DFT results

Within r²SCAN+rVV10//rev-vdW-DF2, the reaction (EtCp)* + O* → cyclo[C(CH2CH3)CCHCHCH]* + OH* on Ru(10-15) (remark: not checked against measurements) is found to have a ΔE of reaction with adsorbates at infinite separation of 0.02 eV.
Within RPBE//rev-vdW-DF2, the decomposition of the MoO adsorbate to Mo and O adatoms on molybdenum (110) (remark: this method puts whole depositions too far uphill) is found to have a ΔE of reaction with adsorbates at infinite separation of -0.53 eV.